V_O with added H near the a-HfO2/a-In3GaZn2O8 interface (0.1 angstroms inside the HfO2 (amorphous) from interface 1) was studied in HSE06 (remark: one site in one model; a lower structure may be missing; the passivant doesn't stay bonded at the defect; includes a wider rearrangement of the stack; not checked against measurements), where its E_bind (> 0 if bound) relative to interstitial H 5.6 Å into amorphous HfO2, E_F at VBM (a-In3GaZn2O8) equals 0.93 eV and its binding energy (positive if bound) relative to interstitial H 5.6 Å into the amorphous HfO2, Fermi level at the CBM of amorphous In3GaZn2O8 equals 0.93 eV. Within r2SCAN, V_O with added H near the a-HfO2/a-InGaZnO4 interface (1.1 angstroms inside the HfO2 (amorphous) from interface 1) (remark: one site in one model; a nearby site is lower; a lower state of another sort isn't counted; a lower structure may be missing; the passivant doesn't stay bonded at the defect; includes a wider rearrangement of the stack; not checked against measurements) is found to have an E_bind (> 0 if bound) relative to interstitial H 5.6 Å into amorphous HfO2, E_F at VBM (a-InGaZnO4) of 2.04 eV and a binding energy (positive if bound) relative to interstitial H 5.6 Å into the amorphous HfO2, Fermi level at the CBM of amorphous InGaZnO4 of 2.04 eV. a near-interface O dangling-bond defect (O bonded to two Hf) with additional H in a-HfO2/monolayer WS2 (1.2 angstroms inside the HfO2 (amorphous) from interface 1) was studied in HSE06+D3(BJ) (remark: one site in one model; a lower structure may be missing; not checked against measurements), where its binding energy (positive if bound) relative to interstitial H 5.6 Å into the amorphous HfO2 (Fermi level at the VBM of monolayer WS2) equals 0.67 eV, its binding energy (positive if bound) relative to interstitial H 5.6 Å into the amorphous HfO2 (Fermi level at mid-gap of monolayer WS2) equals 0.67 eV and its binding energy (positive if bound) relative to interstitial H 5.6 Å into the amorphous HfO2 (Fermi level at the CBM of monolayer WS2) equals 0.67 eV.